DFT results

compound, system, functional, remark, result
Mo(321): H2* → 2 H*, -, optB88-vdW//rev-vdW-DF2, the same calculation in rev-vdW-DF2 missed its lab check; it probably has a faster way to split, forward activation barrier from the adsorbed reactant 0.05 eV; E_TS − E(gas-phase reactant) -0.35 eV
reaction Al(CH3)3* → Al(CH3)2* + CH3* on Al/Ni-terminated NiAl(110) precovered with 7.5 Cl per nm², 0.94 nm² surface supercell, optB88-vdW//rev-vdW-DF2, the same calculation in rev-vdW-DF2 missed its lab check on clean surfaces' barriers, forward activation barrier from the adsorbed reactant 0.76 eV; E_TS − E(gas-phase reactant) 0.05 eV
the reaction Si(CH3)3(OC(CF3)(CHC(CF3)(O)))* → Si(CH3)2(OC(CF3)(CHC(CF3)(O)))* + CH3* on Ru(0001), -, r2SCAN+rVV10//rev-vdW-DF2, the same calculation in rev-vdW-DF2 missed its lab check, forward activation barrier from the adsorbed reactant 0.89 eV; E_TS − E(gas-phase reactant) -2.64 eV
the reaction RhCp(CO)* → Rh(Cp)* + CO* on Rh(211), -, rev-vdW-DF2, this method missed its lab check, forward activation barrier from the adsorbed reactant 0.36 eV
reaction AlH(dmap)* → AlH* + dmap* on Cu(111), dmap: 1-dimethylamino-2-propoxide, rev-vdW-DF2, this method missed its lab check; the saddle has no imaginary mode on a rigid slab; DFT didn't follow the whole path, forward activation barrier from the adsorbed reactant 1.73 eV
reaction Co(Cp)* → Co* + (Cp)* on Co(0001), -, r2SCAN+rVV10//rev-vdW-DF2, the same calculation in rev-vdW-DF2 missed its lab check; the saddle has no imaginary mode on a rigid slab, forward activation barrier from the adsorbed reactant 0.55 eV
the reaction RuCl2(CO)* → RuCl(CO)* + Cl* on Ru/Si-terminated CsCl-type RuSi(110), -, optB88-vdW//rev-vdW-DF2, the same calculation in rev-vdW-DF2 missed its lab check; the saddle has no imaginary mode on a rigid slab, forward activation barrier from the adsorbed reactant 0.19 eV
SiFN(CH3)2* → SiN(CH3)2* + F* on the Si-terminated C54-TiSi2(111) surface, -, rev-vdW-DF2, this method missed its lab check, forward activation barrier from the adsorbed reactant 0.82 eV